Computed values

We ran DFT-PBEsol on a 2D sheet of ordered InTe0.5Se0.25S0.25 (remark: doubtful: it includes the strain energy of another functional's geometry) and found that its energy of mixing from In4Se3S and In4Te3S as such sheets is 0.068 meV/atom.